reaction Cu(hfac)* + O* → Cu* + CF3C(O)2CHC(CF3)O* on Cu(111), hfac: hexafluoroacetylacetonate / r2SCAN+rVV10//rev-vdW-DF2 (remark: the same calculation in rev-vdW-DF2 missed its lab check; the saddle is only one stage's, and another may be higher; DFT didn't follow the whole path) / activation energy relative to the separately adsorbed reactants: 0.43 eV
dissociative electron attachment to gas-phase B(SiH3)3 producing B(SiH3)2⁻ and SiH3 / r2SCAN-D4//ωB97X-D3(BJ) (remark: not checked against measurements) / 0 K thermochemical limit for the reaction: 1.46 eV
the reaction C2* → 2 C* on Mo(110) precovered with 10.7 O per nm², 1.12 nm² cell / harmonic transition-state theory on RPBE//rev-vdW-DF2 (remark: the layer rearranges into a higher form than its reference, and a lower one may exist; the layer has a lower arrangement that the search missed) / log10(k_1/s⁻¹), forward step, T = 200 °C: 4.7 / log10(k_1/s⁻¹), forward step, T = 300 °C: 6.2 / log10(k_1/s⁻¹), forward step, T = 400 °C: 7.2
clean (110) facet of W, reaction [C2H5O]* + HfCp2Me2 → Me* + [C2H5O]Hf(C5H5)2Me (HfCp2Me2 = bis(cyclopentadienyl)dimethylhafnium) at a full inhibitor layer of ethanol (bound by EtOH → C2H5O* + ½ H2; 6.7 per nm²), less one molecule per cell,, supercell area of 1.48 nm² / rev-vdW-DF2//r2SCAN+rVV10 (remark: not checked against measurements; the reference layer relaxed to a lower form) / final-state energy with products adsorbed, relative to reactants at infinite separation: -0.64 eV
single Ru adatom on a pseudomorphic Au bilayer on Ru(0001) / PBEsol (remark: not checked against measurements; the adatom is metastable, as it's lower once it enters or rearranges the surface; the added element's arrangement is assumed) / minimum activation energy for surface diffusion by hopping: 0.300 eV
amorphous oxide with a metal composition of In:Ga:Zn = 1:2:1, O atom (bonded to 1 In, 1 Ga and 1 Zn at 1.85 to 2.15 Å), defect-free quenched configuration #1 / LAK on r2SCAN geometries (remark: such values missed their lab check; a learned potential made the glass) / ¹⁷O quadrupolar coupling constant C_Q: 5.43 MHz
zinc-blende SiGe, carbon–vacancy defect pair (C_Si–V_Si), ordered-alloy cell, N↑ − N↓ equivalent to 0 μB with defect charge 0 and 1 μB with defect charge -1 / DD-r2SCAN (remark: the same atoms are lower as another defect; the spin is unsure; a lower electronic state was found; from an extrapolated curve; such barriers missed their lab check, and real ones can be far lower) / classical barrier for hole capture at charge state -1 (configuration-coordinate diagram): 0.05 eV
amorphous oxide with a metal composition of In:Ga:Zn = 1:3:2, Ga atom (neighbours O at 1.83, 1.83, 1.87 and 1.88 Å; nearest metal Zn at 3.00 Å; 3.16 Å from the defect) at an O vacancy holding two H (charge +1; as two H on metals; the missing O was bonded to 1 In, 1 Ga and 2 Zn; nearest metals Ga at 1.7 Å, Zn at 1.9 Å, Zn at 2.3 Å, In at 2.8 Å and Zn at 3.5 Å) / r2SCAN (remark: a learned potential made the glass; this form is never the stable one in HSE06) / s-like net spin within the atom's PAW radius: -0.001 electrons / p-projected spin density integrated over the atomic PAW sphere: -0.001 electrons / net spin of d character in the atom's projector augmented-wave sphere: 0.001 electrons
methylated silica glass (SiCOH) with equal numbers of methyl groups and Si atoms (simulation cell Si22C22O33H66), reaction Si-O + NH3 → Si-NH2 + H-O of one molecule with one Si-O bond, at a typical Si–O–Si linkage of 133°, breaking bond 1.63 Å, target Si bonded to 3 O and 1 C, leaving O to 2 Si / PBE0-D3(BJ) on r2SCAN+rVV10 geometries (remark: barely checked against measurements; the glass is a bond-switching model; probably about 0.2 eV too low, to judge by coupled cluster on molecules) / transition state energy E_TS (referenced to the free gas and pristine glass): 1.59 eV / ΔE‡ relative to the molecule's lowest minimum beside the bond: 1.70 eV
Al(N(CH3)2)2(CH3O) adsorbed on Al-terminated Al3Ta(110) / rev-vdW-DF2 (remark: this method missed its lab check on binding energies) / ΔG of adsorption at 200 °C and a pressure of 10 Pa, harmonic adsorbate model: -1.69 eV / ΔG of adsorption at 300 °C and a pressure of 10 Pa, harmonic adsorbate model: -1.34 eV / ΔG of adsorption at 400 °C and a pressure of 10 Pa, harmonic adsorbate model: -0.99 eV
beta-Si3N4, tantalum dopant on a silicon site, charge 0, spin 1/2, about Cs symmetry, nucleus: Si with 4 N at 1.69 to 1.74 Å, 3.04 Å from the atom with the most spin, mean of 2 alike / DD-PBE0 on HSE06 geometries / net spin within the atom's Voronoi cell: 0.012 electrons
hydroxylated wurtzite ZnO(0001), with 5.6 bridging OH per nm², reaction O-H* + ZnMe2 → O-ZnMe* + CH4 (first ligand exchange), 1.08 nm² cell / r2SCAN+rVV10 (remark: not checked against measurements; the polar slab has an unscreened field) / adsorption energy before reaction, E(adsorbed) − E(separated): -1.14 eV / energy change on going from the separated reactants to the separated products: -1.32 eV / reaction energy to the adsorbed product state, referenced to the separated reactants, before desorption: -1.58 eV / desorption energy of the gaseous product: 0.25 eV
unsupported 6-cation-layer ZrO2 (-111) slab cleaved from the monoclinic P21/c phase, bare, doped with 1 Ti for Zr per 44 Å² cell, dopants in the outermost cation layer / one-shot HSE06 on r2SCAN+rVV10 orbitals and geometries (remark: not checked against measurements; the k-mesh can miss a band edge) / depth of the valence band maximum below the vacuum level of the face near the dopants: 7.80 eV / ionisation potential of the surface furthest from the dopants: 7.60 eV / dopant-side electron affinity: 2.69 eV / electron affinity E_ea of the film face away from the dopants: 2.48 eV / calculated band gap (counting any surface states): 5.11 eV
diffusion of the Sc self-interstitial in bulk Al3Sc / PBEsol (remark: the same calculation in r2SCAN missed its lab check; the defect's lowest form includes an antisite, and might come apart; a path might leave an antisite behind) / E_mig: 0.82 eV
amorphous ternary oxide containing indium and gallium in a mole ratio of 1 to 1, O atom (bonded to 2 In and 1 Ga; to 3 In and 1 Ga without the defect; 3.62 Å from the defect) at interstitial H (charge +1; as a hydroxyl; nearest metals Ga at 2.4 Å, In at 2.7 Å, In at 2.8 Å, Ga at 3.1 Å and Ga at 3.3 Å) / LAK on r2SCAN geometries (remark: such values missed their lab check; a learned potential made the glass) / ¹⁷O quadrupolar coupling constant C_Q: 4.57 MHz
NH3_ads + Br_ads → NH2_ads + HBr_ads on Mo2N(001) (β phase, Mo/N-terminated) / harmonic transition-state theory on RPBE//rev-vdW-DF2 / log10(k_rev/s⁻¹) at 300 °C, per site at unit coverages: 11.5